Relaxed structures from a DFT study of these cases, among others:
- the reaction OH(surface) + HCl(g) → Cl(surface) + H2O(g) on α-quartz SiO2(0001) with 9.7 geminal silanols per nm², after replacing 0.7 OH per nm² by Cl
- the reaction OH(surface) + 1/2 Cl2(g) → Cl(surface) + 1/2 O2(g) + 1/2 H2(g) on α-quartz SiO2(0001) with 9.7 geminal silanols per nm², after replacing 0.7 OH per nm² by Cl
- the reaction OH(surface) + HCl(g) → Cl(surface) + H2O(g) on α-quartz SiO2(0001) with 9.7 geminal silanols per nm², after replacing 3.5 OH per nm² by Cl
- the reaction OH(surface) + 1/2 Cl2(g) → Cl(surface) + 1/2 O2(g) + 1/2 H2(g) on α-quartz SiO2(0001) with 9.7 geminal silanols per nm², after replacing 3.5 OH per nm² by Cl
- the removal of one surface atom as SiCl4(g) on α-quartz SiO2(0001) with 9.7 geminal silanols per nm², after replacing 3.5 OH per nm² by Cl
- the reaction OH(surface) + HCl(g) → Cl(surface) + H2O(g) on α-quartz SiO2(0001) with 9.7 geminal silanols per nm², after replacing 6.3 OH per nm² by Cl
- the reaction OH(surface) + 1/2 Cl2(g) → Cl(surface) + 1/2 O2(g) + 1/2 H2(g) on α-quartz SiO2(0001) with 9.7 geminal silanols per nm², after replacing 6.3 OH per nm² by Cl
- the removal of one surface atom as SiCl4(g) on α-quartz SiO2(0001) with 9.7 geminal silanols per nm², after replacing 6.3 OH per nm² by Cl

They can include metastable forms and reference structures, such as a clean host or a free molecule. Learned potentials proposed many of the starting structures, and made any amorphous part.

The surface at one coverage (Cl14H14O70Si35), relaxed in r2SCAN+rVV10 with the first 56 atoms held:
133
Lattice="12.8783 0 0 -6.4392 11.153 0 0 0 29" pbc="T T F"
O 4.898 0.035 2
H 0.004 0.703 2.009
O 0.299 1.628 2
H 8.283 2.296 2.009
O 8.578 3.221 2
H 3.683 3.89 2.009
O 3.978 4.815 2
H -0.916 5.483 2.009
O -0.621 6.408 2
H 7.363 7.076 2.009
O 7.658 8.001 2
H 2.764 8.669 2.009
O 3.058 9.595 2
H -1.836 10.263 2.009
H 6.634 0.006 2.192
H 2.035 1.599 2.192
H 10.314 3.192 2.192
H 5.714 4.786 2.192
H 1.115 6.379 2.192
H -3.484 7.972 2.192
H 4.794 9.565 2.192
O 7.541 0.274 2.441
O 2.942 1.867 2.441
O -1.658 3.46 2.441
O 6.621 5.053 2.441
O 2.022 6.647 2.441
O -2.578 8.24 2.441
O 5.701 9.833 2.441
Si 4.106 0.968 3.098
Si -0.493 2.562 3.098
Si 7.786 4.155 3.098
Si 3.187 5.748 3.098
Si -1.413 7.341 3.098
Si 6.866 8.935 3.098
Si 2.267 10.528 3.098
O 9.677 0.513 3.697
O 5.077 2.107 3.697
O 0.478 3.7 3.697
O 8.757 5.293 3.697
O 4.157 6.887 3.697
O -0.442 8.48 3.697
O -5.042 10.073 3.697
O -0.869 1.538 4.291
O 7.41 3.131 4.291
O 2.81 4.724 4.291
O -1.789 6.317 4.291
O 6.49 7.911 4.291
O 1.891 9.504 4.291
O -2.709 11.097 4.291
Si 10.744 0.739 4.89
Si 6.144 2.333 4.89
Si 1.545 3.926 4.89
Si -3.054 5.519 4.89
Si 5.225 7.113 4.89
Si 0.625 8.706 4.89
Si -3.974 10.299 4.89
O 4.875 10.477 5.402
O 6.686 0.944 5.517
O 1.99 2.497 5.478
O 10.306 4.112 5.534
O 5.702 5.7 5.504
O 1.038 7.281 5.521
O -3.501 8.871 5.465
O 10.063 1.549 6.101
O 5.441 3.17 6.079
O 0.895 4.788 6.124
O 9.086 6.351 6.066
O 4.544 7.969 6.08
O -0.081 9.553 6.065
O -4.662 11.119 6.096
Si 4.532 9.484 6.622
Si 1.7 1.464 6.685
Si 10.012 3.04 6.712
Si 5.436 4.657 6.706
Si 0.635 6.267 6.725
Si -3.865 7.845 6.654
Si -0.11 11.035 6.686
O 4.843 0.175 7.231
O -0.924 6.367 7.215
O 3.068 9.857 7.169
O 0.235 1.647 7.329
O 8.541 3.232 7.339
O 7.553 8.102 7.283
Cl 3.688 4.969 7.642
O 2.812 1.701 7.824
O 6.562 4.835 7.835
O 5.61 9.707 7.802
O -1.784 3.17 7.908
O -2.822 8.07 7.865
O 0.928 11.123 7.925
O 1.478 6.745 8.05
Si 4.143 1.024 8.406
Si -1.556 7.27 8.427
Si 7.819 4.091 8.496
Si 6.894 8.984 8.459
Si 2.257 10.382 8.462
Si -0.535 2.372 8.552
O -0.422 8.31 8.919
O 5.154 2.136 8.985
O 8.814 5.212 9.07
O -4.97 10.101 9.062
O 9.52 0.287 9.35
Si 1.069 7.761 9.262
Cl 0.721 3.695 9.424
O 1.995 9.067 9.374
O 3.769 0.047 9.626
O 11.886 1.266 9.635
O 7.399 3.15 9.741
O -1.947 6.419 9.741
O 6.459 8.038 9.703
Si 10.806 0.29 10.329
Si 6.067 2.431 10.285
Si -3.095 5.467 10.327
Si -3.97 10.521 10.262
O 4.926 9.946 10.495
Cl 1.028 6.785 11.026
Si 5.577 8.554 10.965
Cl 10.645 3.806 11.075
Cl 6.582 0.74 11.266
Cl -3.266 8.963 11.331
Cl 4.216 7.141 11.386
Cl 1.548 0.671 11.503
Cl 5.051 3.651 11.533
O 8.917 6.078 11.546
Cl 10.299 0.861 12.199
O 6.486 8.829 12.263
Si 8.788 5.935 13.154
Cl 8.209 4.069 13.667
O 7.669 6.956 13.676
Si 6.882 8.355 13.754
Cl -2.307 6.377 14.004
Cl -4.834 9.764 14.606
Cl 5.217 8.089 14.865
